First-principles data

According to r²SCANh, Ta₃Nb₃As₃Sb₂P in C2 (-1.5% biaxial strain in the (001) plane) has a strain energy of 10.49 meV per atom and a mean biaxial stress (tension positive) of -6.333 GPa. At the DFT (PBEsol) level, InAl₆N₇ in R3m (+0.5% uniaxial strain along [0001]) shows a strain energy of 0.334 meV per atom and a tension-positive uniaxial stress of 1.920 GPa. According to rSCAN, MgAs₂ in I4₁22 (+5.4% shear strain between [110] and [001]) has a strain energy of 5.863 meV per atom and a τ of 1.428 GPa. According to DFT (PBEsol), Al₃InS₆ in Cm (+3% biaxial strain in the (001) plane, other dimensions held) has a strain energy of 10.12 meV per atom and a mean biaxial stress (tension positive) of 2.037 GPa.